Calculated properties

Bi2SbAsSeTe5 (Pm), atomically thin sheet, 2 ML; r2SCAN+rVV10; theoretical VBM–CBM gap: 0.49 eV